{"formula": "hydrogen-terminated Si(111) surface", "case": "neutral N atom on Si's site, periodic surface cell, 1.15 nm²", "xc": "r2SCAN+rVV10", "remark": "includes a rearrangement of the surface", "average distance from the nitrogen atom in the uppermost atomic layer to the host atoms bonded to it [angstrom]": 2.02, "average nitrogen–host bond length (nitrogen in the second atomic layer) [angstrom]": 1.80, "mean N–host bond distance with N in the 3rd atomic layer [angstrom]": 2.00, "average nitrogen–host bond distance in the fourth atomic layer [angstrom]": 1.83}